First-principles data

formula; space group; system; theory; remark; result
LiLaGe2; Pnma; r2SCAN structure, axes b < a < c; r2SCAN+SOC; -; "ρ₀λ product along a (constant mean free path approximation) 58.9 ×10⁻¹⁶ Ω m²; product of bulk resistivity and electron mean free path for current along b, with constant mean free path 30.3 ×10⁻¹⁶ Ω m²; ρλ along the c axis at constant λ 75.4 ×10⁻¹⁶ Ω m²; resistivity × mean free path (constant MFP, based on direction-averaged conductivity) 47.4 ×10⁻¹⁶ Ω m²"
bare β-Si3N4(0001); -; reaction Hf(NEtMe)4 → Hf(NEtMe)3* + NEtMe* (dissociative adsorption), 1.50 nm² cell; ωB97M-V//r2SCAN+rVV10; "r2SCAN+rVV10 missed its lab check on barriers; other bonds change too"; Ea,rev 0.98 eV
4H-SiC; -; (v_Si + Cl_C) complex, 4H polytype, charge +1, spin 1, on the hexagonal site of Si and the quasi-cubic site of C, about Cs symmetry, nucleus: Si with 4 C at 1.83 to 1.91 Å, 1.83 Å from the atom with the most spin, mean of 4 alike; r2SCAN on HSE06 geometries; the isotropic part lacks core polarization; "isotropic hyperfine interaction with the ²⁹Si nucleus 11.4 MHz; axial spin-dipolar term b of the ²⁹Si A-tensor (A∥ = a_iso + 2b) -0.47 MHz"
an isolated pair of neutral Se and Hf atoms; -; lowest electronic state found, head-on collision, by centre-of-mass energy; scalar-relativistic MP2; "not checked against measurements; lacks spin-orbit coupling, which matters here; less sure, as one determinant describes the pair poorly"; r_min at 100 eV 1.145 Å
filled β-Mn-type Mo3Pt2N; -; r2SCAN structure; r2SCAN+SOC + Boltzmann transport with a constant relaxation time; the same calculation in r2SCAN missed its lab check on Hall coefficients for a constant mean free path; weak-field ordinary Hall coefficient at 295 K -8.72 ×10⁻¹⁰ m³/C
clean NiAl(110); -; "surface Al atom (bonded to 6 Ni and 4 Al, and to C of the adsorbate; level with the adsorbate-free surface's top heavy atom) beside reacted GaEt3 (split into C4H10Ga (on Al and Ni) and C2H5 (on Al and Ni)), coverage 1.08 per nm²"; RPBE ΔSCF on r2SCAN+rVV10 geometries; "its lab check passed, but had no case like this; its calibration, in a metal, may not carry over; other products may be lower"; Fermi-referenced Al 2p3/2 XPS binding energy calibrated to a single measured peak 72.53 eV
methylated a-SiO2 representing SiOCH, with surface densities of 2.8 nm⁻² for Si-CH3 and 1.4 nm⁻² for OH; -; "reaction O-H* + Ru(dmpd)2 → O-Ru(dmpd)* + Hdmpd (Ru(dmpd)2 = bis(2,4-dimethylpentadienyl)ruthenium) at a full inhibitor layer of acetic acid (bound by AcOH + OH* → C2H3O2* + H2O; 0.7 per nm²), 1.45 nm² cell"; r2SCAN+rVV10; "not checked against measurements; a higher saddle may lie on the way; from a constrained structure, not a true saddle; one patch of a glass that a learned potential made; the slab may have a lower form; the true top may be higher"; "apparent activation energy relative to the separated reactants 2.00 eV; Ea from the adsorbed state 2.63 eV; change in transition-state energy due to the inhibitor (inhibited − uninhibited, most favorable site on each) 1.58 eV"
one Mo atom on free-standing monolayer 1H-MoS2 with Re in place of one Mo; -; -; rev-vdW-DF2 on r2SCAN+rVV10 geometries; "not checked against measurements; a trap on the path costs more to leave; assumes that the spin changes freely"; through-sheet diffusion barrier from where the atom lands 1.48 eV
amorphous mixed oxide of indium, gallium and zinc in the atomic proportions 1:1:2; -; Zn atom (bonded to 4 O at 1.91 to 1.99 Å), defect-free, quenched sample 1; r2SCAN meta-GGA; "such values missed their lab check; a learned potential made the glass"; "C_Q(⁶⁷Zn) 23.2 MHz; ηQ 0.17"
•Si≡O_3 centre near the Si(001)/SiO2 interface (model 3); -; 3.6 Å into the amorphous SiO2 from interface 2, Fermi level at the VBM of Si, against H2 molecules; r2SCAN meta-GGA; "one site in one model; not checked against measurements"; "formation energy relative to the H-passivated site (q = +1) 2.15 eV; formation energy relative to the H-passivated site (q = 0) 1.88 eV"
Ni3Ti-type HfPd3; -; r2SCAN structure; r2SCAN + Boltzmann transport with a constant mean free path; "this method missed its lab check; a component's sign depends on the scattering that is assumed; the bands' parts of the mean Hall coefficient nearly cancel, so unequal scattering could change even its sign"; "low-field ordinary Hall constant at 295 K for a field applied along the a direction (positive if hole-like) -2.72 ×10⁻¹⁰ m³/C; normal Hall coefficient at 295 K in a weak magnetic field parallel to c (negative for n-type conduction) 16.3 ×10⁻¹⁰ m³/C; ordinary Hall coefficient R0 in the weak-field limit at 295 K, averaged over directions (negative for electron-like carriers) 3.62 ×10⁻¹⁰ m³/C"
combined attack of HF and H3O⁺ on Si(OH)3-OH with Si–O bond breaking in aqueous medium; -; 3 further explicit waters, etchant at 1 mol/L, its parts already together, associative path; LC-ωPBE-D3(BJ)/SMD//B3LYP-D4; "this method missed its lab check; the change with temperature is unreliable"; log₁₀(k_TST/s⁻¹) per bond (80 °C, [preassociated etchant] = 1 M) 1.8
Si27C18O45H54 supercell representing low-k OSG (SiCOH) with 2 terminal methyls per 3 Si; -; one Ar atom, at one cell's bottleneck, centred 1.14 Å from the nearest atom of the undisturbed glass, closest contact Ar to H 2.66 Å, at the transition state; r2SCAN+rVV10; the glass is a bond-switching model; "q_Bader(Ar) -0.01 e; displacement of the most displaced atom of the amorphous host 2.09 Å; strain energy of the glass network 0.58 eV"
reactant complex (RC) for PtCl2(CO)2 + CH3CH(CH3)OH → Pt(CH3CH(CH3)O)Cl(CO)2 + HCl (protolysis, gas phase); -; singlet; ωB97X-D3(BJ); -; "entropy change from the isolated reactants at 298 K and 1 bar -155.2 J/(mol K); Hirshfeld fragment charge (first reactant) 0.01 e"
adsorbate-free m-HfO2(-111); -; etch step ClF3(g) → ClF (on 1 O) + 2 F (each on 1 Hf) (ClF3 breaking its Cl-F bond), 1.31 nm² cell; RPBE//r2SCAN+rVV10; not checked against measurements; "adsorption energy of the reactant in the initial state, negative when bound -0.28 eV; ΔE_rxn (separated reactants → product) -2.47 eV"
aqueous conversion of [Pb(C2H3N3)(H2O)5]²⁺ (distorted pentagonal pyramidal, singlet, ligand bound by 1 ring N, protonated at ring N) to [Pb(C2H3N3)(H2O)4]²⁺ (square pyramidal, singlet, ligand bound by 1 ring N, protonated at ring N); -; "balanced by liquid water; ligand, in any protonation state: 1,2,4-triazole"; LC-ωPBE-D3(BJ)/SMD//B3LYP-D4 with no outer waters; not checked against measurements; standard Gibbs energy change at 25 °C -9.8 kJ mol⁻¹
HCl-modified Si(100) (5.1 HCl nm⁻² added to the bare p(2×2) buckled-dimer surface); -; recoil ejection of Cl from the surface, kick along the outward normal to the Cl atom, which has 1 Cl-Si bond to the surface and is outermost, 1.18 nm² cell at 0 K; r2SCAN meta-GGA; -; "initial length of the Cl–Si bond to the surface 2.06 Å; initial Bader charge of the Cl recoil atom -0.74 e"
gas-phase dissociative electron attachment e⁻ + V(NMe2)2 → V(NMe2) + NMe2⁻; -; -; r2SCAN-D4//ωB97X-D3(BJ); not checked against measurements; Eth (thermochemical, 0 K) 2.71 eV
clean Si-Co-Si trilayer-terminated CoSi2(111); -; "C atom (bonded to 3 H and N; C-N 1.45 Å; one of 2 alike) of intact adsorbed Ta(NMe2)5, coverage 0.91 per nm²"; r2SCAN+rVV10; at best metastable, as a reacted form is lower; "smallest bond length d(C–H) 1.09 Å; maximum bond distance r_max(C–H) 1.10 Å; Δz above the uppermost heavy atom of the adsorbate-free surface 6.5 Å"
amorphous Al2O3 surface with OH at an areal density of 7.2 nm⁻²; -; C atom (bonded to 3 H and C) of intact adsorbed acetic acid, coverage 0.90 per nm²; r2SCAN on r2SCAN+rVV10 geometries; "one small patch, and a learned potential made the glass; the surface is metastable, as it has a lower form"; "ground-state Bader charge of C 0.01 e; Bader atomic charge q(C) in the core-hole final state, hole charge counted -1.12 e; Bader electrons gained by the adsorbate upon core-hole creation (overestimates the charge transfer) 0.09"
Cu7Cd4As; Pnnm; r2SCAN structure, axes c < a < b; HSE06 hybrid DFT; -; "ρ₀λ product along a (constant mean free path approximation) 20.5 ×10⁻¹⁶ Ω m²; product of bulk resistivity and electron mean free path for current along b, with constant mean free path 17.3 ×10⁻¹⁶ Ω m²; ρλ along the c axis at constant λ 17.8 ×10⁻¹⁶ Ω m²; resistivity × mean free path (constant MFP, based on direction-averaged conductivity) 18.4 ×10⁻¹⁶ Ω m²"
amorphous mixed oxide of indium, gallium and zinc in the atomic proportions 2:1:1; -; "In atom (neighbours O at 2.12, 2.22, 2.23, 2.26, 2.31 and 2.31 Å; nearest metal Zn at 3.17 Å; 4.57 Å from the defect) at an O vacancy (charge +1; the missing O was bonded to 3 In and 1 Ga; nearest metals In at 1.9 Å, In at 2.0 Å, Ga at 2.4 Å, In at 2.8 Å and Zn at 3.3 Å)"; r2SCAN meta-GGA; "not checked against measurements; a learned potential made the glass; it may ionize in a larger cell; this method's Ga and In couplings were 30 to 70% too small in two measured radicals; the isotropic part lacks core polarization; this form is never the stable one in HSE06"; "¹¹⁵In isotropic hyperfine coupling constant 168 MHz; A_min(¹¹⁵In) (hyperfine principal value of smallest magnitude) 165 MHz; A_mid(¹¹⁵In) (hyperfine principal value of intermediate magnitude) 165 MHz; ¹¹⁵In hyperfine coupling tensor principal component (largest in magnitude) 173 MHz"
one HF molecule on free-standing graphene with a divacancy; -; -; HSE06-D3(BJ) on r2SCAN+rVV10 geometries; "r2SCAN+rVV10 missed its lab check on the few such cases measured; bonds of the sheet break open; one such state, which may not be the lowest"; energy relative to the free gas (dissociated and chemisorbed) -1.26 eV
amorphous mixed oxide of indium, gallium and zinc in the atomic proportions 1:4:1; -; "Zn atom (bonded to 5 O; to 4 O without the defect; 3.94 Å from the defect) at an O vacancy holding two H (charge +2; as one H on metal and a hydroxyl; the missing O was bonded to 1 In and 2 Ga; nearest metals Ga at 1.6 Å, Ga at 2.0 Å, In at 2.6 Å, Ga at 3.2 Å and Ga at 3.3 Å)"; LAK on r2SCAN geometries; "such values missed their lab check; a learned potential made the glass"; C_Q(⁶⁷Zn) -22.0 MHz
low-density a-InGaZnO4 model with ρ = 5.53 g·cm⁻³; -; "O atom (bonded to 1 Ga and 2 Zn; 3.80 Å from the defect) at interstitial H (charge -1; as a hydroxyl; nearest metals In at 2.5 Å, Ga at 2.5 Å, Ga at 2.6 Å, Zn at 2.6 Å and In at 3.1 Å)"; r2SCAN meta-GGA; "not checked against measurements; a learned potential made the glass; metals trap two of the electrons, and in HSE06 such forms are almost never as stable as charge +1; includes a lasting rearrangement of the glass; without the cell's charged background, about 0.2 eV higher per unit of positive charge; with the core hole its sign may differ"; "initial-state chemical shift of the O 1s binding energy from its mean in the defect-free film -0.01 eV; initial-state O 1s core-level binding energy shift relative to the same atom in the defect-free structure 0.11 eV"
fluorinated beta-Ga2O3(010), 11.6 F/nm²; -; ligand transfer F* + HBr → Br* + HF, which hands Br to a top Ga atom (originally bonded to 3 F and 2 O), 1.37 nm² cell; transition-state theory on rev-vdW-DF2//r2SCAN+rVV10; "r2SCAN+rVV10 missed its lab check on barriers; the barrier may be largely the molecule's release from another site; the surface is metastable, as it has a lower form"; "log10 k (k in s⁻¹) at 150 °C, starting from the adsorbed state 11.3; log10 k (k in s⁻¹) at 250 °C, starting from the adsorbed state 11.6; log10 k (k in s⁻¹) at 350 °C, starting from the adsorbed state 11.8"
gaseous SiCl(NCO); -; name: chloro(isocyanato)silicon; ωB97M-V//ωB97X-D3(BJ); -; "Si 3s character of the vertically ionized orbital 36 %; Si 3p character of the vertically ionized orbital 23 %; Cl 3p character of the vertically ionized orbital 19 %; N 2p character of the vertically ionized orbital 12 %; O 2p character of the vertically ionized orbital 6 %; rms radius of the orbital vacated by ionization without geometry relaxation 1.9 Å"
TaSi2; P6_222; gallium on the silicon sublattice at the (0001) stacking fault, with a shift of 1/6[2-1-10]; r2SCAN meta-GGA; -; "QTAIM charge of Ga in the site adjacent to the fault plane -0.14 e; nearest-neighbour distance of Ga at the site closest to the fault plane 2.59 Å; QTAIM charge of Ga at a site remote from the fault -0.16 e; nearest-neighbor distance of Ga far from the fault 2.569 Å; relaxation volume far from the fault 2.6 Å^3"
amorphous ternary oxide containing indium and zinc in a mole ratio of 1 to 3; -; "Zn atom (bonded to 3 O and 1 H; to 4 O without the defect; 1.68 Å from the defect) at an O vacancy holding one H (charge +1; as H on metal; the missing O was bonded to 1 In and 3 Zn; nearest metals Zn at 1.9 Å, Zn at 1.9 Å, Zn at 2.5 Å, In at 2.7 Å and In at 3.3 Å)"; HSE06 on r2SCAN geometries; "such values missed their lab check; a learned potential made the glass; the structure isn't a minimum in HSE06"; C_Q(⁶⁷Zn) 16.3 MHz
*CH3CHCH → *CH3CCH + *H over W(110); -; -; RPBE//rev-vdW-DF2; not checked against measurements; ΔE_rxn (species adsorbed separately) -1.35 eV
Rh2Si; Pnma; random distribution of rhodium vacancies, 6.2 per 100 lattice sites, or 9% of the Rh sites, atoms at rest, averaged over directions; PBEsol + Kubo-Greenwood; "not checked against measurements; may be somewhat high, as the method gives the perfect crystal a resistivity too; the perfect host distorts too"; "residual electrical resistivity 119 μΩ-cm; ρ_res/c (c = defect concentration) 19 μΩ cm per % of sites"
freestanding WS2 monolayer with adsorbed SiH2Cl2; -; coverage 0.72 per nm², intact; RPBE-D3//r2SCAN+rVV10; not checked against measurements; adsorption energy (negative if bound) -0.38 eV